DFT results

crystal & space group & theory & remark & result \\
\hline
hexagonal C(0001) on a SnSe(010) [Cmcm] substrate & - & r2SCAN+rVV10 & - & shortest distance across 3.53 Å; interface dipole -0.179 eV \\
cubic Mo(110) on a cubic RbCaF3(110) substrate, coincidence cell 2 & - & r2SCAN+rVV10 & this method failed a lab check: work of separation & work of separation 0.951 J/m² \\
Hf4GaC2 & Cmcm & r2SCAN & - & formation energy -0.8 eV/atom \\
Im-3m Li(100) on Pnma CoB(210) & - & r2SCAN+rVV10 & - & work of separation 2.51 J/m²; shortest distance across 2.13 Å; contact potential -2.41 eV \\